rev-vdW-DF2 predicts that solid Co(C17H23)2 (C17H23 has SMILES CC(C)(C)c1c[c-](C(C)(C)C)c2ccccc12) (molecular crystal, space group P21/c, 4 formula units per primitive cell) has a mean Co-C bond length of 2.160 angstrom, an intermolecular d_min(C···H) of 2.58 angstrom, a shortest intermolecular d(H···H) of 2.20 angstrom and a shortest intermolecular d(C···C) of 3.57 angstrom.